Simulation summary

HSE06 ΔSCF on r2SCAN+rVV10 geometries run on ZnO(0001) (wurtzite, hydroxylated, 5.6 bridging OH/nm²), surface Zn atom (bonded to 4 O; 1.3 Å below the adsorbate-free surface's top heavy atom; Zn-O 1.98 to 2.10 Å) beside the adsorbed product of the step OH* + AcOH → OAc* + H2O, surface coverage 0.92 nm⁻² (remark: the slab has an unscreened polarization field; the slab's own field lowers the top's lines by roughly 0.2 eV against the substrate's; the product may have lower forms) finished: Zn 2p3/2 core-level shift with respect to the substrate line = 0.84 eV
HSE06 ΔSCF on r2SCAN+rVV10 geometries run on bare zinc-blende ZnS(110), surface Zn atom (bonded to 3 S, and to Cl of the adsorbate; 0.3 Å below the adsorbate-free surface's top heavy atom) beside intact adsorbed SiMe3Cl, surface coverage 0.82 nm⁻² (remark: its lab check passed, but had no case like this) finished: Zn 2p3/2 core-level shift with respect to the substrate line = 0.06 eV